When an In atom (bonded to 5 O at 2.05 to 2.15 Å) in a-InGaZnO (In:Ga:Zn = 10:1:1) (defect-free, quenched sample 4) is calculated with r2SCAN with semicore states (remark: such values missed their lab check, which had only other elements; a learned potential made the glass), the ¹¹⁵In NMR quadrupolar coupling parameter C_Q is 211 MHz. We ran transition-state theory on CCSD(T)//PBE0-D3(BJ) on the gas-phase reaction P(OEt)3 + NH3 → P(NH2)(OEt)2 + EtOH (remark: not checked against measurements; the barrier from the reactants' complex may be much higher) and found that its log10 of the effective first-order rate constant in s⁻¹ for 100 Pa of coreactant at 200 °C is -21.8, its log10 of the effective first-order rate constant in s⁻¹ for 100 Pa of coreactant at 300 °C is -17.7 and its log10 of the effective first-order rate constant in s⁻¹ for 100 Pa of coreactant at 400 °C is -14.7. When an O atom (bonded to 2 In and 1 Ga; 3.28 Å from the defect) at an O vacancy holding two H (charge 0; as two H on metals; the missing O was bonded to 2 Ga and 1 Zn; nearest metals Zn at 1.8 Å, Ga at 2.0 Å, Ga at 2.2 Å, In at 3.6 Å and Zn at 3.7 Å) in amorphous InGaZnO4 quenched at 270 K/ps is calculated with HSE06 on r2SCAN geometries (remark: such values missed their lab check; a learned potential made the glass; includes a lasting rearrangement of the glass), the C_Q (e²qQ/h) of ¹⁷O is 4.21 MHz. When C on O's site in β-Ga2O3 in C2/m (in its lowest form at each charge) is calculated with HSE06 (remark: the supercell may bias an open shell's anisotropy; not checked against measurements), the ∂E^f/∂ε_biax, (001) plane, tensile ε > 0, q = -1, EF = VBM is -154 meV/% and the strain sensitivity of the charged-state formation energy at the VBM, q = -1, uniaxial tensile stress along [100], signed per unit tensile strain is -27 meV/%. When substoichiometric polar Pca2_1 HfO2 with uncompensated oxygen vacancies occupying 1.56% of the O sublattice ((111) film at -2% biaxial strain, Hf32O63 cell) is calculated with r2SCAN+rVV10, the ECN of Hf is 6.7, the mean bond length of hafnium atoms is 2.115 Å, the ECN of O is 3.4 and the mean bond length of oxygen atoms is 2.114 Å. When Ti7O13 in P-1, #2 is calculated with RPBE//rev-vdW-DF2 (remark: not checked against measurements; has imaginary modes; open d shells are described poorly without a U; a lower electronic state may exist), the ΔHf is -2.81 eV atom⁻¹. Experimentally, it has a formation enthalpy of -6178 kJ/mol (298 K). We ran optB88-vdW//rev-vdW-DF2 on the dissociation of Al(N(CH3)2)(Me-amd)* into Al(Me-amd)* and N(CH3)2* on Al/Rh-terminated RhAl(110) (Me-amd: N,N'-dimethylacetamidinate) (remark: this method puts whole depositions too far uphill) and found that its reaction energy at infinite separation of the adsorbed species is 0.53 eV. When a C atom (in CH3O2S; bonded to 3 H and S) of reacted MeSO3H (split into CH3O2S (on Ru) and OH (on Ru)) on bare Ru(0001) surface (coverage 0.99 per nm²) is calculated with r2SCAN+rVV10 (remark: other products may be lower), the d(C–H) is 1.09 Å, the d(C–S) is 1.78 Å and the vertical distance above the highest heavy atom of the adsorbate-free surface is 3.6 Å. When the formation of MoI* and HI* from MoI2* and H* on the (001) facet of β-Mo2N terminated by both molybdenum and nitrogen is calculated with RPBE//rev-vdW-DF2 (remark: this method puts whole depositions too far uphill; the program warned about an electronic state), the reaction energy at infinite separation of the adsorbed species is 2.23 eV. We ran ωB97M-V//ωB97X-D3(BJ) on the gas-phase reaction CuF⁻ → Cu⁻ + F (remark: not checked against measurements) and found that its ΔE of dissociation at 0 K is 4.32 eV. We ran B2GP-PLYP-D3(BJ)//ωB97X-D3(BJ) on gaseous MoCl3(OiPr) (name: trichloro(isopropoxo)molybdenum) (remark: the singlet is spin-contaminated, so the true gap is probably about twice this) and found that its E(singlet) − E(triplet) is 0.35 eV. When the splitting of CH3NH* into CH3* and NH* on the scandium/silicon-terminated (010) face of ScSi (c the shortest axis, b the longest) is calculated with harmonic transition-state theory on r2SCAN+rVV10//rev-vdW-DF2 (remark: the same calculation in rev-vdW-DF2 missed its lab check on barriers; the program warned about an electronic state), the base-10 logarithm of the per-site reverse rate constant in s⁻¹ at 300 °C and unit coverages is -4.2. When the etch step *CuI + *I → CuI2(g) (the Cu is an adatom, and takes I from the terrace) on Cu(100) with 1.0 I/nm² on the terrace (1.01 nm² cell) is calculated with transition-state theory on RPBE//r2SCAN+rVV10 (remark: not checked against measurements; a higher saddle may lie on the way; the products lie above the transition state), the log10(k [s⁻¹]) of the activated step at 25 °C is 10.2, the log10(k [s⁻¹]) of the activated step at 250 °C is 11.0 and the log10(k [s⁻¹]) of the activated step at 600 °C is 11.5. We ran PBEsol on NiAs-type RhBi (r2SCAN structure) (remark: the lattice has imaginary phonons at 295 K in one or more functionals) and found that its resistivity–mean free path product for transport along a, constant-λ approximation is 8.41 ×10⁻¹⁶ Ω m², its ρ₀λ product along c (constant mean free path approximation) is 11.1 ×10⁻¹⁶ Ω m² and its ρλ (constant λ, from direction-averaged σ) is 9.14 ×10⁻¹⁶ Ω m². When Mg3Ni2Ga in Fd-3m, #227 (r2SCAN structure) is calculated with r2SCAN + SOC, the vF (Fermi-surface average) is 5.48 ×10⁵ m/s. We ran HSE06 ΔSCF on r2SCAN+rVV10 geometries on a C atom (bonded to 3 H and Ga; one of 3 alike) of intact adsorbed GaMe3 on a-Si3N4 with 4.3 NH2/nm² and 4.3 NH/nm² (coverage 0.86 per nm²) (remark: not checked against measurements; one small patch, and a learned potential made the glass; the surface is metastable, as it has a lower form) and found that its C 1s CLS (ref.: C bonded to 3 H and Ga in GaMe3 gas) is -2.29 eV. When an O atom (bonded to H and C; donating an H bond to O) of intact adsorbed tBuCOOH on amorphous HfO2 with 6.7 OH groups/nm² (coverage 0.84 per nm²) is calculated with PBEsol ΔSCF on r2SCAN+rVV10 geometries (remark: not checked against measurements; one small patch, and a learned potential made the glass; at best metastable, as a reacted form is lower), the core-level O 1s binding-energy shift (relative to O bonded to H and C in gaseous tBuCOOH) is -1.81 eV. We ran HSE06 (relaxed in HSE06) on N_O in amorphous In-Ga-Zn-O (In:Ga:Zn = 3:1:2) (at an O site originally bonded to In at 2.08 Å, In at 2.09 Å, In at 2.12 Å, Fermi level at the conduction band minimum, against ½N2 and ½O2) (remark: a learned potential made the glass; not checked against measurements, and a related check on crystals missed; one site in one model) and found that its ΔEf (charge +1) is 5.43 eV, its ΔEf (charge 0) is 4.51 eV and its ΔEf (charge -1) is 4.24 eV. When the gas-phase dissociation YCl3(NCMe) → YCl2(NCMe) + Cl (NCMe: acetonitrile) is calculated with PBE0-D3(BJ)//ωB97X-D3(BJ) (remark: not checked against measurements), the bond dissociation energy D_0 is 5.01 eV. We ran harmonic transition-state theory on rev-vdW-DF2 on *AlH3F → *AlH3 + *F on the Al/Ir-terminated IrAl(110) facet (remark: this method missed its lab check on barriers) and found that its 200 °C forward rate constant, log10(k/s⁻¹) is -0.4, its 300 °C forward rate constant, log10(k/s⁻¹) is 2.0 and its 400 °C forward rate constant, log10(k/s⁻¹) is 3.7. We ran PBEsol on r2SCAN+rVV10 geometries on a short-circuited SrNbO3(001)/wurtzite AlN(0001)/SrNbO3(001) capacitor with NbO2-terminated electrodes (8 cation planes thick, cubic perovskite SrNbO3 strained to fit the film, abrupt single-domain model) (remark: the same calculation in r2SCAN+rVV10 missed its lab check; the electrode is strained by up to 5.7%; an electrode reconstructed; includes any change in the interface's bonding) and found that its n-type SBH difference between polarization states (away from minus toward the electrode) is 0.34 eV. When La-doped wurtzite AlN with La on 8.33% of cation sites ((0001) film at -2% biaxial strain, one quasi-random Al44La4N48 cell) is calculated with LDA (remark: the same calculation in r2SCAN+rVV10 missed its lab check), the kt² is 4.4 %. When an inhibitor layer of 3-hexyne (bound by hexyne + H* → C6H11*) on amorphous Ta2O5 with 4.7 OH per nm² (1.27 nm² cell) is calculated with r2SCAN+rVV10 (remark: this method missed its lab check on layers' densities and losses; one patch of a glass that a learned potential made; the slab has a lower form; this layer may not form), the full-layer coverage, until sites run out or further molecules gain over 0.6 eV less than the first is 3.1 molecules per nm². When the reaction SiH4 → SiH3* + H* on amorphous Al2O3 with 7.2 OH/nm² (1.11 nm² cell) is calculated with HSE06-D3(BJ)//r2SCAN+rVV10 (remark: r2SCAN+rVV10 missed its lab check on barriers; one patch of a glass that a learned potential made; the slab has a lower form), the ETS − E(separated reactants) is 0.45 eV. When gaseous MnCp(NH2)⁺ (quintet, cation of: amido(cyclopentadienyl)manganese) is calculated with ωB97X-D3(BJ), the Hirshfeld atomic charge of Mn is 0.57 e, the sum of Hirshfeld atomic charges over the C5H5 ligand is 0.35 e, the Hirshfeld group charge q(NH2) of the amido ligand is 0.08 e, the Hirshfeld spin on Mn is 4.15, the Hirshfeld spin population on the Cp ligand is 0.07 and the spin population of the amido fragment from Hirshfeld analysis is -0.22. When the SiH4/IrO2(110) adsorption system with a bare substrate (coverage 0.83 per nm², reacted: split into SiH2 (on Ir and O), H (on O) and H (on Ir), 2 Si-H bonds opened) is calculated with r2SCAN+rVV10 (remark: this method missed its lab check; the thin slab distorts; other products may be lower), the reactive chemisorption energy, gas-phase reference (negative = exothermic) is -4.95 eV. When the aqueous cleavage of the Si-N bond of SiF3-N(SiH3)2 (a cluster model of silicon nitride) by NH2OH (by its O) (3 further explicit waters, etchant at 1 mol/L, associative path) is calculated with PBE0-D3(BJ)/SMD//B3LYP-D4 (remark: this method missed its lab check; ωB97M-V's Si-N barriers are far below those from measured etch rates), the largest free energy barrier at 25 °C measured from the reactants or any preceding minimum is 62.0 kJ mol⁻¹ and the decadic logarithm of the Eyring–Polanyi rate per bond in s⁻¹ at 25 °C with etchant at 1 mol dm⁻³ is 1.9. We ran PBEsol (partly with r2SCAN force constants) + T-matrix and Boltzmann transport on a W dopant on an Al site (W_Al) in cubic AlP (charge +1, 2 unpaired electrons, no free-carrier scattering) (remark: the same calculation in r2SCAN missed its lab check on dopants that give free carriers; the defect's scattering is probably a little low; leaves out scattering by the defect's spin or reorientation) and found that its concentration of defects at which the phonon thermal conductivity at 300 K falls by 10% is 1.4e+18 cm^-3 and its concentration of defects at which the phonon thermal conductivity at 300 K falls by 50% is 4.4e+19 cm^-3. We ran r2SCAN+rVV10 on the reaction NH2* → NH2(g) (desorption of a radical) at a surface C atom on otherwise H-covered 4H-SiC(000-1) (a neighbouring C bears H, 0.98 nm² cell) (remark: not checked against measurements) and found that its energy cost of desorption is 3.31 eV. When gaseous P(O)H⁻ (doublet, anion of: hydridooxophosphorus) is calculated with ωB97X-D3(BJ), the harmonic wavenumber of normal mode 1 of 3 in order of increasing frequency is 949 1/cm, the harmonic wavenumber of normal mode 2 of 3 in order of increasing frequency is 1051 1/cm and the harmonic wavenumber of normal mode 3 of 3 in order of increasing frequency is 2001 1/cm. We ran ωB97X-D3(BJ) on the reactant complex of the gas-phase reaction HfCpCl3 + SiH(NH2)3 → HfHCpCl2 + SiCl(NH2)3 (singlet; second reactant: a molecular model of a hydride on nitride; surface modeled: silicon nitride) and found that its entropy difference ΔS vs. free reactants (298 K, 1 bar) is -209.7 J/(mol K), its Hf–Si distance for the extra bond between the two reactants is 2.98 Å, its Hf-Si MBO (additional reactant–reactant bond) is 0.24, its Hf–N distance for the extra bond between the two reactants is 2.36 Å, its Hf-N MBO (additional reactant–reactant bond) is 0.42 and its Σq_Hirshfeld (atoms of reactant 1) is -0.25 e. When the elementary step MoO2(CH3)Br* + * → MoO2Br* + CH3* on Mo(321) is calculated with optB88-vdW//rev-vdW-DF2 (remark: this method puts whole depositions too far uphill), the reaction energy at infinite separation of the adsorbed species is -0.75 eV.